According to PBEsol, PbRu2ZrO6 (R3, no. 146) has a density of electronic states g(E) within roughly 0.4 eV on either side of the Fermi level of 0.587 states/eV per atom, a spin polarization near EF of -33.48 % and a largest atomic spin magnetic moment of 0.636 μ_B.

At the rVV10 level, the Sb_Se defect (site 2 of 3) in TaW3S2Se6 (P-6m2, no. 187) (16.7% Sb) shows a density of electronic states g(E) within roughly 0.4 eV on either side of the Fermi level of 0.383 states/eV per atom.

According to r2SCAN+D3(BJ), Bi4Se2S (R-3m, no. 166) has a density of electronic states g(E) within roughly 0.4 eV on either side of the Fermi level of 0.133 states/eV per atom.

According to r2SCAN+D3(BJ), the Sb_Se defect in Ta3WS6Se2 (Imm2, no. 44) (1 in 4) has a density of electronic states g(E) within roughly 0.4 eV on either side of the Fermi level of 0.445 states/eV per atom.